Calculated properties

elemental silicon (Si), O_Si, 1 of 54 replaced by r2SCAN meta-GGA (remark: doubtful) → net spin magnetic moment per cell 0.250 Bohr magnetons, highest spin moment of any atom 0.093 Bohr magnetons
ordered InP0.5As0.5 (P-4m2), neutral Vac_In, 32-atom supercell by DFT (PBEsol) (remark: doubtful: the moment doesn't fit the electron count, so bands are partly filled on this k-mesh) → net spin magnetic moment per cell 1.879 Bohr magnetons, highest spin moment of any atom 0.311 Bohr magnetons
HfZr2TiO8 (Cmm2), neutral O vacancy (site 2 of 4), 24-atom cell by DFT (PBEsol) (remark: doubtful) → net spin magnetic moment per cell 0.440 Bohr magnetons, highest spin moment of any atom 0.055 Bohr magnetons
rubidium hexachloroplumbate(IV) (Rb2PbCl6) (Fm-3m), neutral H_i, 36-atom supercell by DFT-LDA (remark: doubtful: the moment doesn't fit the electron count, so bands are partly filled on this k-mesh) → net spin magnetic moment per cell 0.750 Bohr magnetons, highest spin moment of any atom 0.142 Bohr magnetons
rock salt cadmium(II) sulfide (Fm-3m), Sb_S, 1 of 16 replaced by LAK (remark: doubtful: the moment doesn't fit the electron count, so bands are partly filled on this k-mesh) → net spin magnetic moment per cell 0.772 Bohr magnetons, highest spin moment of any atom 0.142 Bohr magnetons
stishovite (silicon dioxide), neutral Vac_Si, 24-atom supercell by r2SCAN meta-GGA (remark: doubtful: the moment doesn't fit the electron count, so bands are partly filled on this k-mesh) → net spin magnetic moment per cell 3.807 Bohr magnetons, highest spin moment of any atom 0.377 Bohr magnetons
defect chalcopyrite cadmium selenogallate, Ge_Ga (site 1 of 2), 1 of 10 replaced by r2SCAN meta-GGA → net spin magnetic moment per cell 0.999 Bohr magnetons, highest spin moment of any atom 0.158 Bohr magnetons
cubic tungstic oxide, neutral Vac_O, 32-atom supercell by r2SCAN meta-GGA (remark: doubtful: the moment doesn't fit the electron count, so bands are partly filled on this k-mesh) → net spin magnetic moment per cell 0.665 Bohr magnetons, highest spin moment of any atom 0.147 Bohr magnetons
8H-zinc(II) sulfide, Sb_S (site 4 of 4), x_Sb = 4.17% by DFT (PBE) (remark: doubtful: the moment doesn't fit the electron count, so bands are partly filled on this k-mesh) → net spin magnetic moment per cell 0.750 Bohr magnetons, highest spin moment of any atom 0.170 Bohr magnetons
lithium iron arsenide (LiFeAs) (P4/nmm), Ge_As, 1 of 8 replaced by DFT (PBEsol) (remark: doubtful: the cells may be in different spin or electronic states, so their differences needn't come from the stated change) → net spin magnetic moment per cell 3.408 Bohr magnetons
ordered Ga0.5Al0.5BN2 (P3m1), Hg_Ga, 1 of 4 replaced by DFT-LDA (remark: doubtful) → net spin magnetic moment per cell 0.002 Bohr magnetons, highest spin moment of any atom 0.000 Bohr magnetons
Na2MgSe2 (Ibam), P substituting for Se, 1 in 12 by DFT-LDA → net spin magnetic moment per cell 1 Bohr magnetons, highest spin moment of any atom 0.624 Bohr magnetons